{"formula": "m-HfO₂", "case": "S_O defect, O site in a shell of 3 Hf, mean radius 2.08 Å, charge states +4 and +3 with net moments of 0 μB and 1 μB respectively, the +3 state being metastable", "xc": "HISS + one-dimensional multiphonon theory with HSE06 coupling", "remark": "it has rearranged away from the named sites; the same atoms are lower as another defect; a lower electronic state was found; one charge is never the lowest (negative U); the carrier moves to other atoms on the way, and a lower barrier may exist; other routes probably dominate; depends on where the coupling is taken; such values missed their lab check badly, and real capture can be far faster", "direct multiphonon capture cross-section at 300 K (electron capture at charge +4) [cm²]": 1.5e-22}
{"formula": "wurtzite GaN", "case": "F_N–V_Ga center, spin state with total moment 2 μB for defect charge +1 and 1 μB for defect charge 0", "xc": "HISS + one-dimensional multiphonon theory with HSE06 coupling", "remark": "the spin is unsure; from an extrapolated curve; such values missed their lab check badly, and real capture can be far faster", "direct multiphonon capture cross-section at 300 K (hole capture at charge 0) [cm²]": 1.2e-17}